{"compound": "monoclinic ZnV2Se4", "space_group": "C2/m", "method": "r²SCAN", "Zn-site bond length averaged over the 6 nearest neighbours [Å]": 2.630}
{"compound": "monoclinic CaZn2S3", "space_group": "C2/m", "method": "GGA-PBEsol", "Zn-site bond length averaged over the 6 nearest neighbours [Å]": 2.560}
{"compound": "monoclinic Zn2LaAuTe4", "space_group": "P2/m", "method": "r²SCAN", "Zn-site bond length averaged over the 6 nearest neighbours [Å]": 2.967}
{"compound": "thortveitite-type zinc pyrophosphate", "method": "r²SCAN", "Zn-site bond length averaged over the 6 nearest neighbours [Å]": 2.129}